Computed values

With HSE06-D3(BJ)//r2SCAN+rVV10 with a ωB97M-V cluster correction, we obtain for the etch step (*N)3Si(NH2) + HF(g) + H2O(g) → (*N)3SiF + H2O(g) + NH3(g) (HF replacing NH2, with H2O as the proton's relay) on β-Si3N4(10-10) with 4.5 × 10¹⁴ NH2/cm² and 4.5 × 10¹⁴ NH/cm² (1.32 nm² cell) (remark: not checked against measurements; a better way to the gas may need less) a total desorption energy of the two gaseous products of 1.04 eV. With r2SCAN+rVV10, we obtain for the etch step *Zr + *OH + HF(g) + NH3(g) → *Zr-F + H2O(g) + NH3(g) (HF turning OH into H2O, with NH3 as the proton's relay) on ZrO2(001) (monoclinic phase), hydroxylated with 7.5 bridging OH/nm² (1.07 nm² cell) (remark: not checked against measurements; a better way to the gas may need less; the product is barely a minimum) a total desorption energy of the two gaseous products of 1.94 eV.